Within transition-state theory on HSE06-D3(BJ)//r2SCAN+rVV10, the reaction O-Hf(C5H5)2Me* + H2O → O-Hf(C5H5)2(OH)* + CH4 (co-reactant's ligand exchange; following O-H* + HfCp2Me2 → O-Hf(C5H5)2Me* + CH4; the grafted Hf is bonded to one O of the surface) on α-cristobalite SiO2(101) with 4.9 single silanols per nm² (1.63 nm² cell) (remark: r2SCAN+rVV10 missed its lab check on barriers; the saddle may be that of another motion) is found to have a log k (base 10, s⁻¹) referenced to the adsorbed state, T = 300 °C of 3.4 and a log k (base 10, s⁻¹) referenced to the adsorbed state, T = 400 °C of 4.8.

Within transition-state theory on HSE06-D3(BJ)//r2SCAN+rVV10, the reaction N-Si(NCO)3* + NH3 → N-Si(NCO)2(NH2)* + HNCO (co-reactant's ligand exchange; following N-H* + Si(NCO)4 → N-Si(NCO)3* + HNCO; the grafted Si is bonded to one NH of the surface) on (0001) surface of β-Si₃N₄ covered with NH₂ (6.0 nm⁻²) and NH (6.0 nm⁻²) (A_cell = 1.50 nm²) (remark: r2SCAN+rVV10 missed its lab check on barriers; a higher saddle may lie on the way; the products lie above the transition state) is found to have a decadic logarithm of the unimolecular rate constant (s⁻¹) for reaction of the adsorbed complex at 300 °C of 7.3 and a decadic logarithm of the unimolecular rate constant (s⁻¹) for reaction of the adsorbed complex at 400 °C of 7.8.